DFT results

Q: What does LAK give for γ-Cu3Sn in #225 (remark: doubtful: it includes the strain energy of another functional's geometry)?
A: The formation energy is 0.14 eV per atom.
Measurements on Cu3Sn (phase not stated) find a formation enthalpy of -8 kcal/mol.

Q: What does PET-OMat-S+D3(BJ) (machine-learned potential) give for Al3N4Y in #156?
A: The formation energy is -1.40 eV per atom.

Task: estimate the LDA result for As4CrMo in #3 (remark: doubtful: it includes the strain energy of another functional's geometry).
Answer: formation energy -0.04 eV per atom

Task: estimate the GGA-PBEsol result for NiPtRuSi6 in #156 (remark: doubtful: it includes the strain energy of another functional's geometry).
Answer: formation energy -0.43 eV per atom

Q: What does GGA-PBEsol give for F2HfN2Zr in #115?
A: The formation energy is -2.40 eV per atom.

Task: estimate the GGA-PBEsol result for AsBaFHg in #129.
Answer: formation energy -1.75 eV per atom

Task: estimate the LAK result for InN5Sc2Y2 in #8 (remark: doubtful: it includes the strain energy of another functional's geometry).
Answer: formation energy -1.52 eV per atom

Task: estimate the GGA-PBEsol result for HfO6Pb2Zr in #123.
Answer: formation energy -2.55 eV per atom

Q: What does GGA-PBE give for Ba2BiS6Ta in #148?
A: The formation energy is -1.23 eV per atom.

Q: What does PET-OMAD-S+D3(BJ) (machine-learned potential) give for Au5HI4 in #139?
A: The formation energy is 0.06 eV per atom.

Q: What does MACE-MPA-0 (machine-learned potential) give for Ca2H4MgO10Sb2 in #2?
A: The formation energy is -1.94 eV per atom.

Task: estimate the WC result for FeCo2Ni in P-6m2 (remark: doubtful: it includes the strain energy of another functional's geometry).
Answer: formation energy 0.04 eV per atom

Task: estimate the SevenNet-0 (machine-learned potential) result for PbS2Zn in #156 (remark: doubtful: it includes the strain energy of another functional's geometry).
Answer: formation energy -0.53 eV per atom

Q: What does PET-OMat-S+D3(BJ) (machine-learned potential) give for N5Sc3Y2 in #166?
A: The formation energy is -2.01 eV per atom.

Q: What does BLYP give for GeMgO3 in #155 (remark: doubtful: it includes the strain energy of another functional's geometry)?
A: The formation energy is -2.06 eV per atom.
As measured, GeMgO3 (phase not stated) has a formation enthalpy of -1208.3 kJ/mol (298 K).

Task: estimate the GGA-PBE result for AlGaO6Sc2 in #146.
Answer: formation energy -2.96 eV per atom

Q: What does r2SCAN+D3(BJ) give for Mo4S4SeTe3 in Pm?
A: The formation energy is -0.72 eV per atom.

Q: What does PET-OMat-S (machine-learned potential) give for BaIn4 in #139?
A: The formation energy is -0.38 eV per atom.

Q: What does PBE+D3 give for AlCGa in #216?
A: The formation energy is 1.01 eV per atom.

Task: estimate the GGA-PBE result for Ba2NdIn in Fm-3m.
Answer: formation energy 0.09 eV per atom

Q: What does SevenNet-0 (machine-learned potential) give for BInNP in #156?
A: The formation energy is -0.15 eV per atom.

Q: What does rev-vdW-DF2 give for CaFe4Ti in #216 (remark: doubtful: it includes the strain energy of another functional's geometry)?
A: The formation energy is 0.02 eV per atom.

Task: estimate the WC result for Co3PdSi4 in #146 (remark: doubtful: it includes the strain energy of another functional's geometry).
Answer: formation energy -0.54 eV per atom

Task: estimate the PBE+U result for F11LiNiZr2 in #12.
Answer: formation energy -3.65 eV per atom

Task: estimate the GGA-PBE result for AlAs3GaIn3N2 in #8.
Answer: formation energy -0.14 eV per atom

Q: What does LDA give for Cd2MgO4Zn in #156 (remark: doubtful: it includes the strain energy of another functional's geometry)?
A: The formation energy is -1.74 eV per atom.

Task: estimate the PBE+U result for NaLiNiF4 in P4122.
Answer: formation energy -2.76 eV per atom

Q: What does r²SCAN give for Au3Se2 in #113?
A: The formation energy is 0.15 eV per atom.

Q: What does r²SCAN give for CoLu2O6Ti in #225 (remark: doubtful: it includes the strain energy of another functional's geometry)?
A: The formation energy is -2.73 eV per atom.

Task: estimate the r²SCAN result for AsIn3P2 in #156 (remark: doubtful: it includes the strain energy of another functional's geometry).
Answer: formation energy -0.38 eV per atom

Task: estimate the PBE+D3(BJ) result for SrZn2 in #65 (remark: doubtful: it includes the strain energy of another functional's geometry).
Answer: formation energy -0.19 eV per atom

Q: What does r²SCAN give for cubic Gd2O3?
A: The formation energy is -3.72 eV per atom.
As measured, it has a formation enthalpy of -1820 kJ/mol.